DFT results

Crystal & System & Functional & Remark & Mean cation–OH bond distance for 2-fold coordinated OH at the surface [angstrom] & Mean QTAIM charge of surface OH with 2 nearest-neighbour cations [e] & Average M–H$_{2}$O bond length for surface H$_{2}$O coordinated to 1 cation [angstrom] & Average Bader charge of surface H$_{2}$O bonded to 1 cation [e] \\
\hline
freestanding Hf$_{0.5}$Zr$_{0.5}$O$_{2}$ membrane with ($\bar{1}$11) faces and 5 cation layers, derived from the monoclinic P21/c polymorph & alternating planes of hafnium and zirconium, uptake of 3 H$_{2}$O per 44 Å² cell on each face & r2SCAN+rVV10 & not checked against measurements & 2.20 & -0.70 & 2.30 & 0.00 \\